First-principles data

According to RPBE//rev-vdW-DF2, CH3OH on Ru(10-15) in the presence of preadsorbed acac (1.8 ligands/nm²) (1.69 nm² cell, acac: acetylacetonate) (remark: the same calculation in rev-vdW-DF2 missed its lab check on clean surfaces; the clean surface's cell may differ in width) has a ΔE_ads relative to the clean surface (positive = weaker adsorption) of -0.11 eV.
At the rev-vdW-DF2 level, SiH(CH3)3 adsorbed on Mo(110) precovered with 7.1 CH3 per nm² (1.12 nm² cell) (remark: this method missed its lab check on clean surfaces; an adsorbed state may be short-lived; it may split as it lands) shows a ΔE_ads relative to the clean surface (positive = weaker adsorption) of 0.08 eV.